DFT results

Pb3S4Sr (Cmmm), P on the S site (next to 5 Pb and 1 Sr), 1 in 16 / r2SCAN / substitution energy: 2.32 eV
GaInLa2 (P4/mmm), Zn on the Ga site, 1 in 8 / PBEsol / substitution energy: 0.53 eV
Pb3SbZr5 (P63/mcm), Al on the Pb site, 1 in 12 / PBEsol / substitution energy: 0.05 eV
Ge11Sn (C2), In on the Ge site (site 4 of 6), 1 in 22 / PBEsol / substitution energy: 0.54 eV